[PBEsol+DMFT at 600 K with a fixed double counting, paramagnetic] Ti5Fe2AlC5 (space group P4/mmm), double counting: fixed, bands: pbesol, kelvin: 600: paramagnet's gap by DMFT = 0.0 eV, mass enhancement by DMFT = 3.13, electronic heat capacity coefficient γ by DMFT, per formula unit = 50.3 mJ/(mol K²), paramagnet's largest lasting local moment along one axis by DMFT = 1.52 μB, largest instantaneous local moment along one axis by DMFT = 2.16 μB
[r²SCAN+DMFT at 600 K with a fixed double counting, paramagnetic] tetragonal Ca2CoN2Ni (space group P42/mcm, No. 132), double counting: fixed, bands: r2scan, kelvin: 600: paramagnet's gap by DMFT = 0.0 eV, paramagnet's largest lasting local moment along one axis by DMFT = 1.30 μB, largest instantaneous local moment along one axis by DMFT = 1.73 μB
[r²SCAN+DMFT at 600 K with a fixed double counting, paramagnetic] tetragonal Co3In2RhTi2 (space group P4/nmm, No. 129), double counting: fixed, bands: r2scan, kelvin: 600: paramagnet's gap by DMFT = 0.0 eV, paramagnet's largest lasting local moment along one axis by DMFT = 0.48 μB, largest instantaneous local moment along one axis by DMFT = 1.56 μB
[r²SCAN+DMFT at 600 K with a fixed double counting, paramagnetic] tetragonal Fe2PdPt (space group P4/mmm, No. 123), double counting: fixed, bands: r2scan, kelvin: 600: paramagnet's gap by DMFT = 0.0 eV, paramagnet's largest lasting local moment along one axis by DMFT = 2.63 μB, largest instantaneous local moment along one axis by DMFT = 2.84 μB
[PBEsol+DMFT at 600 K with a fixed double counting, paramagnetic] Ti3TaFe4Sb4 (space group P-43m), double counting: fixed, bands: pbesol, kelvin: 600: paramagnet's gap by DMFT = 0.0 eV, mass enhancement by DMFT = 1.79, electronic heat capacity coefficient γ by DMFT, per formula unit = 95.3 mJ/(mol K²), paramagnet's largest lasting local moment along one axis by DMFT = 0.76 μB, largest instantaneous local moment along one axis by DMFT = 1.81 μB
[PBEsol+DMFT at 600 K with a fixed double counting, paramagnetic] hexagonal Co6PtRh (space group P-6m2, No. 187): paramagnet's gap by DMFT = 0.0 eV, mass enhancement by DMFT = 2.20, electronic heat capacity coefficient γ by DMFT, per formula unit = 128.0 mJ/(mol K²), largest instantaneous local moment along one axis by DMFT = 1.67 μB, paramagnet's largest lasting local moment along one axis by DMFT = 0.90 μB
[r²SCAN+DMFT at 600 K with a fixed double counting, paramagnetic] hexagonal Ge2Mn6Si4Ta3Ti3 (space group P-62m, No. 189), double counting: fixed, bands: r2scan, kelvin: 600: paramagnet's gap by DMFT = 0.0 eV, paramagnet's largest lasting local moment along one axis by DMFT = 0.78 μB, largest instantaneous local moment along one axis by DMFT = 2.12 μB
[r²SCAN+DMFT at 600 K with a fixed double counting, paramagnetic] Ti3BiN (space group Pm-3m), double counting: fixed, bands: r2scan, kelvin: 600: paramagnet's gap by DMFT = 0.0 eV, paramagnet's largest lasting local moment along one axis by DMFT = 0.47 μB, largest instantaneous local moment along one axis by DMFT = 1.62 μB
[r²SCAN+DMFT at 600 K with a fixed double counting, paramagnetic] Sr4FeCu2ZnGe4 (space group P3m1), double counting: fixed, kelvin: 600: paramagnet's gap by DMFT = 0.0 eV, paramagnet's largest lasting local moment along one axis by DMFT = 2.36 μB, largest instantaneous local moment along one axis by DMFT = 2.56 μB
[r²SCAN+DMFT at 600 K with a fixed double counting, paramagnetic] orthorhombic Co3In2NiSc4 (space group Amm2, No. 38), double counting: fixed, bands: r2scan, kelvin: 600: paramagnet's gap by DMFT = 0.0 eV, mass enhancement by DMFT = 1.47, electronic heat capacity coefficient γ by DMFT, per formula unit = 33.7 mJ/(mol K²), paramagnet's largest lasting local moment along one axis by DMFT = 0.42 μB, largest instantaneous local moment along one axis by DMFT = 1.43 μB
[PBEsol+DMFT at 600 K with a fixed double counting, paramagnetic] orthorhombic Fe12Ga5GeV6 (space group Cmmm, No. 65): paramagnet's gap by DMFT = 0.0 eV, mass enhancement by DMFT = 1.62, electronic heat capacity coefficient γ by DMFT, per formula unit = 62.0 mJ/(mol K²), largest instantaneous local moment along one axis by DMFT = 1.81 μB, paramagnet's largest lasting local moment along one axis by DMFT = 0.28 μB
[PBEsol+DMFT at 600 K with a fixed double counting, paramagnetic] L12 NiPt3: paramagnet's gap by DMFT = 0.0 eV, mass enhancement by DMFT = 1.65, electronic heat capacity coefficient γ by DMFT, per formula unit = 28.2 mJ/(mol K²), largest instantaneous local moment along one axis by DMFT = 1.08 μB, paramagnet's largest lasting local moment along one axis by DMFT = 0.46 μB
[PBEsol+DMFT at 600 K with a fixed double counting, paramagnetic] orthorhombic C2Fe4GeLu2Si (space group Pmma, No. 51): paramagnet's gap by DMFT = 0.0 eV, mass enhancement by DMFT = 1.97, electronic heat capacity coefficient γ by DMFT, per formula unit = 65.6 mJ/(mol K²), largest instantaneous local moment along one axis by DMFT = 1.85 μB, paramagnet's largest lasting local moment along one axis by DMFT = 0.70 μB
[PBEsol+DMFT at 600 K with J = 0.8 eV and a fixed double counting, paramagnetic] monoclinic MnNiSi2Ti2 (space group P21/m, No. 11), j: 0.8, double counting: fixed, bands: pbesol, kelvin: 600: paramagnet's gap by DMFT = 0.0 eV, mass enhancement by DMFT = 2.68, electronic heat capacity coefficient γ by DMFT, per formula unit = 36.3 mJ/(mol K²), paramagnet's largest lasting local moment along one axis by DMFT = 1.66 μB, largest instantaneous local moment along one axis by DMFT = 2.53 μB
[r²SCAN+DMFT at 600 K with a fixed double counting, paramagnetic] tetragonal CoK2N (space group I4/mcm, No. 140), double counting: fixed, bands: r2scan, kelvin: 600: paramagnet's gap by DMFT = 0.0 eV, paramagnet's largest lasting local moment along one axis by DMFT = 1.07 μB, largest instantaneous local moment along one axis by DMFT = 1.61 μB
[r²SCAN+DMFT at 600 K with a fixed double counting, paramagnetic] HfTiMn3SiH3 (space group P63mc), double counting: fixed, bands: r2scan, kelvin: 600: paramagnet's gap by DMFT = 0.0 eV, paramagnet's largest lasting local moment along one axis by DMFT = 0.91 μB, largest instantaneous local moment along one axis by DMFT = 2.09 μB
[PBEsol+DMFT at 600 K with a fixed double counting, paramagnetic] orthorhombic Pd7Te2V2 (space group Amm2, No. 38), double counting: fixed, bands: pbesol, kelvin: 600: paramagnet's gap by DMFT = 0.0 eV, mass enhancement by DMFT = 1.96, electronic heat capacity coefficient γ by DMFT, per formula unit = 52.5 mJ/(mol K²), paramagnet's largest lasting local moment along one axis by DMFT = 1.48 μB, largest instantaneous local moment along one axis by DMFT = 2.37 μB
[r²SCAN+DMFT at 600 K with a fixed double counting, paramagnetic] orthorhombic Al8Co2Pr (space group Pbam, No. 55) (remark: 4f levels left out; 4f moments left out): paramagnet's gap by DMFT = 0.0 eV, mass enhancement by DMFT = 1.10, electronic heat capacity coefficient γ by DMFT, per formula unit = 11.1 mJ/(mol K²), largest instantaneous local moment along one axis by DMFT = 1.28 μB, paramagnet's largest lasting local moment along one axis by DMFT = 0.05 μB
[PBEsol+DMFT at 600 K with a fixed double counting, paramagnetic] rhombohedral Co6La8Mg (space group R-3, No. 148), double counting: fixed, kelvin: 600: paramagnet's gap by DMFT = 0.0 eV, mass enhancement by DMFT = 1.20, electronic heat capacity coefficient γ by DMFT, per formula unit = 46.4 mJ/(mol K²), paramagnet's largest lasting local moment along one axis by DMFT = 0.20 μB, largest instantaneous local moment along one axis by DMFT = 1.45 μB
[PBEsol+DMFT at 600 K with a fixed double counting, paramagnetic] rhombohedral CoCu2Ni2 (space group R-3m, No. 166), double counting: fixed, bands: pbesol, kelvin: 600: paramagnet's gap by DMFT = 0.0 eV, mass enhancement by DMFT = 2.09, electronic heat capacity coefficient γ by DMFT, per formula unit = 42.9 mJ/(mol K²), paramagnet's largest lasting local moment along one axis by DMFT = 0.91 μB, largest instantaneous local moment along one axis by DMFT = 1.64 μB
[r²SCAN+DMFT at 600 K with a fixed double counting, paramagnetic] KTiTe2 (space group R-3m), double counting: fixed, bands: r2scan, kelvin: 600: paramagnet's gap by DMFT = 0.0 eV, paramagnet's largest lasting local moment along one axis by DMFT = 0.86 μB, largest instantaneous local moment along one axis by DMFT = 1.60 μB
[PBEsol+DMFT at 600 K with a fixed double counting, paramagnetic] cubic CoPd3 (space group Pm-3m, No. 221), double counting: fixed, kelvin: 600: paramagnet's gap by DMFT = 0.0 eV, paramagnet's largest lasting local moment along one axis by DMFT = 1.90 μB, largest instantaneous local moment along one axis by DMFT = 2.00 μB
[PBEsol+DMFT at 600 K with a fixed double counting, paramagnetic] hexagonal BeCo2Zn (space group P-6m2, No. 187), double counting: fixed, bands: pbesol, kelvin: 600: paramagnet's gap by DMFT = 0.0 eV, mass enhancement by DMFT = 1.80, electronic heat capacity coefficient γ by DMFT, per formula unit = 28.4 mJ/(mol K²), lasting local moment by DMFT = 0.50 μB, largest instantaneous local moment along one axis by DMFT = 1.45 μB
[r²SCAN+DMFT at 600 K with a fixed double counting, paramagnetic] monoclinic Co3FeRh4Si4 (space group Pm, No. 6), double counting: fixed, bands: r2scan, kelvin: 600: paramagnet's gap by DMFT = 0.0 eV, paramagnet's largest lasting local moment along one axis by DMFT = 1.41 μB, largest instantaneous local moment along one axis by DMFT = 2.08 μB
[r²SCAN+DMFT at 600 K with a fixed double counting, paramagnetic] NbMn2GaC2 (space group P63/mmc), double counting: fixed, bands: r2scan, kelvin: 600: paramagnet's gap by DMFT = 0.0 eV, paramagnet's largest lasting local moment along one axis by DMFT = 1.07 μB, largest instantaneous local moment along one axis by DMFT = 2.19 μB
[PBEsol+DMFT at 600 K with a fixed double counting, paramagnetic] orthorhombic CoPd11ScTi3 (space group Amm2, No. 38), double counting: fixed, bands: pbesol, kelvin: 600: paramagnet's gap by DMFT = 0.0 eV, mass enhancement by DMFT = 2.05, electronic heat capacity coefficient γ by DMFT, per formula unit = 53.1 mJ/(mol K²), paramagnet's largest lasting local moment along one axis by DMFT = 1.08 μB, largest instantaneous local moment along one axis by DMFT = 1.66 μB
[r²SCAN+DMFT at 600 K with a fixed double counting, paramagnetic] tetragonal Al2FeMn (space group I4/mmm, No. 139), double counting: fixed, bands: r2scan, kelvin: 600: paramagnet's gap by DMFT = 0.0 eV, paramagnet's largest lasting local moment along one axis by DMFT = 2.77 μB, largest instantaneous local moment along one axis by DMFT = 3.07 μB
[r²SCAN+DMFT at 600 K with a fixed double counting, paramagnetic] CrFe2NiB4 (space group Pmma), double counting: fixed, bands: r2scan, kelvin: 600: paramagnet's gap by DMFT = 0.0 eV, paramagnet's largest lasting local moment along one axis by DMFT = 1.06 μB, largest instantaneous local moment along one axis by DMFT = 1.94 μB
[PBEsol+DMFT at 600 K with a fixed double counting, paramagnetic] tetragonal CoPd7Se8 (space group P-4, No. 81), double counting: fixed, bands: pbesol, kelvin: 600: paramagnet's gap by DMFT = 0.0 eV, paramagnet's largest lasting local moment along one axis by DMFT = 1.26 μB, largest instantaneous local moment along one axis by DMFT = 1.59 μB
[PBEsol+DMFT at 600 K with a fixed double counting, paramagnetic] monoclinic Pd3SV (space group Cc, No. 9), double counting: fixed, bands: pbesol, kelvin: 600: paramagnet's gap by DMFT = 0.0 eV, paramagnet's largest lasting local moment along one axis by DMFT = 2.10 μB, largest instantaneous local moment along one axis by DMFT = 2.65 μB
[r²SCAN+DMFT at 600 K with J = 0.72 eV and a fixed double counting, paramagnetic] Mn3SiC (space group Cmcm), j: 0.72, double counting: fixed, bands: r2scan, kelvin: 600: paramagnet's gap by DMFT = 0.0 eV, paramagnet's largest lasting local moment along one axis by DMFT = 1.63 μB, largest instantaneous local moment along one axis by DMFT = 2.41 μB
[r²SCAN+DMFT at 600 K, paramagnetic] orthorhombic NiO3Tl (space group Pnma, No. 62), double counting: following, bands: r2scan, kelvin: 600: paramagnet's gap by DMFT = 0.0 eV, paramagnet's largest lasting local moment along one axis by DMFT = 0.60 μB, largest instantaneous local moment along one axis by DMFT = 1.37 μB